First-principles data

α-cristobalite SiO2(101) with 4.9 single silanols per nm², band of the Si-O stretch of OH bonded to Si (mixed with the bend of OH bonded to Si; motion of the slab's own bonds; 6 modes per cell) at the reacting site before the step O-SiMe3* + Si2Cl6 → O-Si(SiCl3)Cl2* + SiMe3Cl (earlier: SiMe3(NMe2) binds at O-H and loses NMe2 as HNMe2; SiCl3 = trichlorosilyl), 1.6 nm² cell; rev-vdW-DF2 (remark: not checked against measurements); infrared intensity per cell for polarization perpendicular to the surface 420 km/mol